DFT results

Formula  Symmetry  Method  Result
Ca2Zn2Ga  C2/m, #12  r2SCAN  electrons per atom (filled shells, Zn 3d) 10; band centre from the Fermi level (filled shells, Zn 3d) -7.30 eV; electrons per atom (filled shells, Ga 4s) 1.6; band centre from the Fermi level (filled shells, Ga 4s) -6.09 eV; electrons per atom (filled shells, Ga 4p) 3.6; band centre from the Fermi level (filled shells, Ga 4p) -1.94 eV
CuNiV4O12  C2, #5  r2SCAN+U  electrons per atom (filled shells, Cu 3d) 9.1; band centre from the valence band top (filled shells, Cu 3d) -3.25 eV; electrons per atom (filled shells, Ni 3d) 8.1; band centre from the valence band top (filled shells, Ni 3d) -2.30 eV; electrons per atom (filled shells, V 3d) 2.9; band centre from the valence band top (filled shells, V 3d) -3.47 eV
Ti4VCo5  P4/mmm, #123  r2SCAN  electrons per atom (filled shells, Ti 3d) 2.9; band centre from the Fermi level (filled shells, Ti 3d) -2.38 eV; electrons per atom (filled shells, V 3d) 4.0; band centre from the Fermi level (filled shells, V 3d) -1.85 eV; electrons per atom (filled shells, Co 3d) 7.8; band centre from the Fermi level (filled shells, Co 3d) -2.62 eV
Ba4UPu3O12  P-1  r2SCAN+U  electrons per atom (filled shells, Pu 6d) 1.4; band centre from the valence band top (filled shells, Pu 6d) -4.64 eV; electrons per atom (filled shells, Pu 5f) 5.0; band centre from the valence band top (filled shells, Pu 5f) -1.74 eV; electrons per atom (filled shells, O 2p) 4.8; band centre from the valence band top (filled shells, O 2p) -4.01 eV
Yb3SiO  Pnma  r2SCAN  electrons per atom (filled shells, Yb 5d) 1.5; band centre from the Fermi level (filled shells, Yb 5d) -3.51 eV; electrons per atom (filled shells, Yb 4f) 13.8; band centre from the Fermi level (filled shells, Yb 4f) -0.31 eV; electrons per atom (filled shells, Si 3p) 3.0; band centre from the Fermi level (filled shells, Si 3p) -2.30 eV
LaMgFe2Al7  Pbam, #55  r2SCAN  electrons per atom (filled shells, La 5d) 2.5; band centre from the Fermi level (filled shells, La 5d) -2.53 eV; electrons per atom (filled shells, La 4f) 0.2; band centre from the Fermi level (filled shells, La 4f) -1.12 eV; electrons per atom (filled shells, Fe 3d) 7.1; band centre from the Fermi level (filled shells, Fe 3d) -1.94 eV
Ba2NbO(PO4)2F  P21, #4  r2SCAN  electrons per atom (filled shells, Ba 5p) 6.0; band centre from the valence band top (filled shells, Ba 5p) -9.88 eV; electrons per atom (filled shells, Nb 4d) 2.5; band centre from the valence band top (filled shells, Nb 4d) -3.78 eV; electrons per atom (filled shells, P 3p) 1.0; band centre from the valence band top (filled shells, P 3p) -4.57 eV
KCaPuCl6  P-31c  r2SCAN+U  electrons per atom (filled shells, K 3p) 6.0; band centre from the valence band top (filled shells, K 3p) -12.70 eV; electrons per atom (filled shells, Pu 6d) 1.8; electrons per atom (filled shells, Pu 5f) 5.2; band centre from the valence band top (filled shells, Pu 5f) -0.56 eV; electrons per atom (filled shells, Cl 3p) 5.6
Fr2Mg2S3  C2/m, #12  r2SCAN+rVV10  electrons per atom (filled shells, S 3p) 5.4; band centre from the valence band top (filled shells, S 3p) -1.59 eV
SrMnF6  R-3m, #166  r2SCAN+U  electrons per atom (filled shells, Mn 3d) 4.6; band centre from the valence band top (filled shells, Mn 3d) -3.50 eV; electrons per atom (filled shells, F 2p) 5.6; band centre from the valence band top (filled shells, F 2p) -2.07 eV
Co5Ga6  Immm, #71  r2SCAN  electrons per atom (filled shells, Co 3d) 8.0; band centre from the Fermi level (filled shells, Co 3d) -1.84 eV; electrons per atom (filled shells, Ga 4s) 1.0; band centre from the Fermi level (filled shells, Ga 4s) -7.56 eV; electrons per atom (filled shells, Ga 4p) 2.3; band centre from the Fermi level (filled shells, Ga 4p) -4.47 eV
Tl5YCl8  C2, #5  r2SCAN+rVV10  electrons per atom (filled shells, Tl 6s) 1.9; band centre from the valence band top (filled shells, Tl 6s) -3.10 eV; electrons per atom (filled shells, Tl 6p) 0.8; electrons per atom (filled shells, Y 4d) 1.6; electrons per atom (filled shells, Cl 3p) 5.4; band centre from the valence band top (filled shells, Cl 3p) -2.00 eV